Calculated properties

Q: What does DFT-PBEsol give for orthorhombic ordered AlAs0.25P0.75 (space group Amm2)?
A: The harmonic mean of the directional hole effective masses is 0.313 m_0, the modulus of rigidity (Hill average) is 44.35 GPa, the E_VRH is 113.0 GPa, the Poisson's ratio (Voigt–Reuss–Hill average) is 0.273 and the Vickers hardness HV from an empirical formula is 6.697 GPa.

Task: estimate the MACE-MPA-0 (machine-learned potential) result for monoclinic ordered SrIrZn0.5Cd1.5 (space group Pm).
Answer: mean atomic volume 25.2 Å3/atom